Computed values

TlTmSe2 in #166, (10-14) facet, outermost layer Se, subsurface TlTm by r²SCAN+rVV10 -> E_surf 0.52 J m⁻²
K2In2B2P4O16(OH)2 in P-1, (011) surface, ending in O over K by r²SCAN -> E_surf 0.61 J m⁻²
double perovskite Y2CoMnO6, (10-1) facet, outermost layer O, subsurface O and O by r²SCAN+U -> E_surf 1.61 J m⁻²
ZrCuSiAs in #129, (100) facet, outermost layer ZrCuSiAs, subsurface ZrCuSiAs by r²SCAN -> E_surf 1.75 J m⁻²
FeMoN2 in #194, (10-10) facet, outermost layer N, subsurface FeMo by r²SCAN -> E_surf 2.42 J m⁻²
double perovskite Sr2NdBiO6, (010) facet, outermost layer O, subsurface O and SrO by r²SCAN -> E_surf 1.11 J m⁻²
ordered MgSe0.5S0.5 in #166, (10-17) facet, outermost layer a half-occupied layer of Se, subsurface Mg by r²SCAN -> E_surf 0.61 J m⁻²
CoNiSi4 in #123, (001) facet, outermost layer a half-occupied layer of Ni, subsurface 2 Si by r²SCAN -> E_surf 2.21 J m⁻²
Ca4BiNTe in Cmcm, (010) surface, ending in 2 Ca over BiTe by r²SCAN+rVV10 -> E_surf 0.45 J m⁻²
CeNbO4 in #15, (110) facet, outermost layer CeO, subsurface O by r²SCAN+U -> E_surf 1.05 J m⁻²
Rh2WO6 in #136, (100) facet, outermost layer 3 O, subsurface Rh2W by r²SCAN -> E_surf 1.59 J m⁻²
CsNaMoO4·2H2O in #19, (101) facet, outermost layer O, subsurface Cs by r²SCAN -> E_surf 0.22 J m⁻²
RbAuSe in #63, (100) facet, outermost layer RbAuSe, subsurface RbAuSe by r²SCAN+rVV10 -> E_surf 0.29 J m⁻²
ordered CdSe0.5S0.5 in #122, (110) facet, outermost layer Cd2SeS, subsurface Cd2SeS by r²SCAN+rVV10 -> E_surf 0.52 J m⁻²
TaPt3 in #59, (010) facet, outermost layer a half-occupied layer of Pt, subsurface TaPt by r²SCAN -> E_surf 2.40 J m⁻²
Y3C4 in #128, (100) facet, outermost layer Y (out of Y3C3), subsurface Y2C (out of Y3C3), YC2 (out of Y3C3), 2 C, Y2C3 (out of Y3C3) and Y3C4 by r²SCAN -> E_surf 1.35 J m⁻²